Computed values

| Crystal | Theory | Mean phonon thermal conductivity κph at a temperature of 300 K [W/m-K] | κph(300 K) perpendicular to the c axis [W/m-K] | c-axis component of the lattice thermal conductivity tensor at 300 K [W/m-K] | Average κL at 300 K (isotopically pure) [W/m-K] | experiment |
|---|---|---|---|---|---|---|
| trigonal lithium niobate | PET-OMat-S+D3(BJ) (machine-learned potential) | 4.683 | 4.296 | 5.458 | 4.694 | thermal conductivity 4.18 W/(m K), thermal conductivity 4.5 W/(m K) (single crystal, in the basal plane, 300 K), thermal conductivity 4.4 W/(m K) (single crystal, along c, 300 K) |